First-principles data

r²SCAN+rVV10 run on individual tungsten atom adsorbed on the (110) surface of tantalum under an equibiaxial compressive strain of 1.5% finished: minimum adatom–Ta distance at the TS of the lowest-barrier hop = 2.43 angstrom, adatom height at the transition state of the easiest hop, relative to the clean surface's outermost atom = 1.81 angstrom, net atomic charge from Bader analysis at the saddle of the easiest hop = -0.56 e, adatom spin moment magnitude (Hirshfeld) at the lowest-barrier hopping saddle point = 0.22 μ_B
rev-vdW-DF2 run on single Co atom adsorbed on the bare Ta-terminated θ-TaN(0001) surface (remark: functionals disagree on its spin) finished: minimum adatom–Ta distance at the TS of the lowest-barrier hop = 2.37 angstrom, adatom height at the transition state of the easiest hop, relative to the clean surface's outermost atom = 1.81 angstrom, net atomic charge from Bader analysis at the saddle of the easiest hop = -0.56 e, adatom spin moment magnitude (Hirshfeld) at the lowest-barrier hopping saddle point = 1.25 μ_B